Simulation summary

With r²SCAN+SOC, we obtain for neutral Ag_Au in intermetallic Mg₃AuAg₂ (No. 164) (36-atom cell, μ_i = μ_i(pure element)) (remark: doubtful: it includes the strain energy of another functional's geometry) an E_form of 0.92 eV.